Calculated properties

According to vdW-DF2, antifluorite dimagnesium stannide in Fm-3m, No. 225 (lattice parameters set to Mg<sub>2</sub>Pb values) has a density of states within about 0.2 eV of the Fermi level of 0.158 states/eV per atom and a mean Fermi velocity of 5.845 10⁵ m/s.
At the AM05 level, BaCaFeNbO6 in F-43m, No. 216 (same cell size and shape as SrCaFeNbO6) shows a density of states within about 0.2 eV of the Fermi level of 0.255 states/eV per atom, a spin polarisation near the Fermi level of 8.38 % and a largest spin moment on one atom of 3.759 μB.
According to DFT-PBE, ZrW<sub>3</sub>Si<sub>4</sub> in Pmm2, No. 25 has a density of states within about 0.2 eV of the Fermi level of 0.420 states/eV per atom.
According to DFT (LDA), elemental selenium (Se) in C2/m, No. 12 (at p = 0.5 GPa) (remark: doubtful) has a density of states within about 0.2 eV of the Fermi level of 0.165 states/eV per atom.
At the SCAN level, TiTaSi<sub>4</sub> in F222, No. 22 shows a density of states within about 0.2 eV of the Fermi level of 0.233 states/eV per atom.
At the DFT (r2SCAN) level, PbZnSTe in P4/mmm (at 0.5 GPa) shows a density of states within about 0.2 eV of the Fermi level of 0.281 states/eV per atom and a mean Fermi velocity of 5.752 10⁵ m/s.
At the SCAN level, SbBAs<sub>2</sub> in P-3m1, No. 164 shows a density of states within about 0.2 eV of the Fermi level of 0.338 states/eV per atom.
According to LAK, Hf<sub>2</sub>CN in R-3m, No. 166 has a density of states within about 0.2 eV of the Fermi level of 0.202 states/eV per atom and a mean Fermi velocity of 9.754 10⁵ m/s.
According to DFT (r2SCAN), Ba<sub>2</sub>RuNbO<sub>6</sub> in P4/mmm, No. 123 (+3% uniaxial deformation along [110], cell otherwise fixed) has a density of states within about 0.2 eV of the Fermi level of 0.215 states/eV per atom, a spin polarisation near the Fermi level of -72.13 %, a largest spin moment on one atom of 0.889 μB, an energy relative to the unstrained cell of 10.49 meV/atom and a uniaxial stress, positive in tension of 8.647 GPa.
According to DFT-PBEsol, LiGaHf<sub>2</sub>O<sub>6</sub> in P4/mmm, No. 123 has a density of states within about 0.2 eV of the Fermi level of 0.580 states/eV per atom.
According to DFT-PBEsol, VTaC<sub>2</sub> in R-3m, No. 166 (uniaxial strain ∥ [0001]: +1.5%) has a density of states within about 0.2 eV of the Fermi level of 0.401 states/eV per atom, a mean Fermi velocity of 4.964 10⁵ m/s, an energy relative to the unstrained cell of 3.099 meV/atom and a uniaxial stress, positive in tension of 7.227 GPa.
At the DFT-PBE level, MoReS<sub>3</sub>Te in P3m1, No. 156 shows a density of states within about 0.2 eV of the Fermi level of 0.359 states/eV per atom.
At the revTPSS level, B20 MnSi in P213 (-1.5% biaxial strain in the (001) plane) shows a density of states within about 0.2 eV of the Fermi level of 0.518 states/eV per atom, a spin polarisation near the Fermi level of -70.51 % and a largest spin moment on one atom of 1.052 μB. When unstrained MnSi (B20, P213) is measured, the ordered moment is 0.4 μB (for Mn, approximate, low-temperature helical phase).
According to DFT-PBEsol, In<sub>2</sub>F in P-3m1, No. 164 has a density of states within about 0.2 eV of the Fermi level of 0.282 states/eV per atom, a mean Fermi velocity of 10.31 10⁵ m/s, a shear modulus (Hill average) of 8.69 GPa, a Young's modulus (Hill average) of 24.51 GPa, an elastic constant C11 of 61.66 GPa and an elastic constant C12 of 43.38 GPa.
At the DFT-PBE level, MoVC<sub>2</sub> in Pmma, No. 51 ((010) in-plane biaxial strain of +1.5%, no out-of-plane cell relaxation) shows a density of states within about 0.2 eV of the Fermi level of 0.639 states/eV per atom, an energy relative to the unstrained cell of 10.78 meV/atom and a mean in-plane stress, positive in tension of 11.28 GPa.
According to DFT-PBE, NiWMo<sub>2</sub> in Cmm2, No. 35 has a density of states within about 0.2 eV of the Fermi level of 0.778 states/eV per atom and a mean Fermi velocity of 4.642 10⁵ m/s.
According to MS2, HgGa2As2 in Cmmm (remark: doubtful) has a density of states within about 0.2 eV of the Fermi level of 0.379 states/eV per atom.
At the RPBE level, HfTaNbN<sub>3</sub> in Imm2, No. 44 (at p = 16 GPa) shows a density of states within about 0.2 eV of the Fermi level of 0.327 states/eV per atom.
At the r2SCAN+rVV10 level, vanadium(IV) sulfide (VS<sub>2</sub>) in P-3m1, No. 164 shows a density of states within about 0.2 eV of the Fermi level of 0.671 states/eV per atom and a mean Fermi velocity of 3.451 10⁵ m/s.
According to rev-vdW-DF2, Nb3Co3SnGeSi2 in Pm (+2% uniaxial strain along [100], other dimensions held) (remark: doubtful: the cells may differ in a second way, such as a distortion that only some of them made, so their differences needn't come from the stated change) has a density of states within about 0.2 eV of the Fermi level of 0.905 states/eV per atom.
At the DFT-PBEsol level, Ag<sub>2</sub>CuSn in Pmm2, No. 25 ((001) in-plane biaxial strain of +1.6%, no out-of-plane cell relaxation) shows a density of states within about 0.2 eV of the Fermi level of 0.271 states/eV per atom and a mean in-plane stress, positive in tension of 3.368 GPa.
According to SCAN, BaSiSb<sub>2</sub> in P3m1, No. 156 has a density of states within about 0.2 eV of the Fermi level of 0.828 states/eV per atom and a mean Fermi velocity of 3.591 10⁵ m/s.
At the DFT-PBE level, SrZrPt<sub>4</sub> in F-43m, No. 216 shows a density of states within about 0.2 eV of the Fermi level of 0.460 states/eV per atom.
According to DFT (r2SCAN), InN in P-6m2 has a density of states within about 0.2 eV of the Fermi level of 0.099 states/eV per atom and an energy relative to the wurtzite structure of 576.9 meV/atom.
According to DFT-PBEsol, NaCu<sub>2</sub> in Fd-3m, No. 227 (lattice parameters set to NaAg<sub>2</sub> values) has a density of states within about 0.2 eV of the Fermi level of 0.350 states/eV per atom, a shear modulus (Hill average) of 13.68 GPa, a Young's modulus (Hill average) of 28.90 GPa, an elastic constant C11 of 29.02 GPa, an elastic constant C12 of 1.78 GPa and an elastic constant C44 of 13.72 GPa.
At the DFT-PBE level, zinc-blende gallium bismide shows a density of states within about 0.2 eV of the Fermi level of 0.124 states/eV per atom.
At the RPBE level, elemental thallium (Tl) in P6<sub>3</sub>/mmc, No. 194 shows a density of states within about 0.2 eV of the Fermi level of 0.488 states/eV per atom, a Drude plasma energy (mean over directions) of 6.640 eV, a Drude plasma energy (in the basal plane) of 6.114 eV, a Drude plasma energy (along c) of 7.583 eV, a resistivity times mean free path, ρλ (mean over directions) of 12.51 10⁻¹⁶ Ω m² and a resistivity times mean free path, ρλ (in the basal plane) of 14.76 10⁻¹⁶ Ω m².
According to DFT-PBEsol, TiNbN2 in I41/amd has a density of states within about 0.2 eV of the Fermi level of 0.451 states/eV per atom and an energy relative to the C2/m structure of 4.12 meV/atom.
At the revTPSS level, Ag<sub>4</sub>PdNiSn<sub>2</sub> in Pm, No. 6 shows a density of states within about 0.2 eV of the Fermi level of 0.403 states/eV per atom.
At the DFT (LDA) level, stannite-type copper cobalt tin sulphide shows a density of states within about 0.2 eV of the Fermi level of 0.679 states/eV per atom, a spin polarisation near the Fermi level of -21.57 % and a largest spin moment on one atom of 1.121 μB.
At the BLYP level, CsMn<sub>2</sub>B<sub>2</sub> in I4/mmm, No. 139 (lattice parameters set to CsMn<sub>2</sub>P<sub>2</sub> values) shows a density of states within about 0.2 eV of the Fermi level of 0.508 states/eV per atom, a spin polarisation near the Fermi level of 11.75 % and a largest spin moment on one atom of 1.956 μB.
At the DFT-PBEsol level, CuZn3Sn2 in Pmm2 (+1.5% biaxial strain in the (100) plane, other dimensions held) shows a density of states within about 0.2 eV of the Fermi level of 0.318 states/eV per atom and a mean in-plane stress, positive in tension of 2.253 GPa.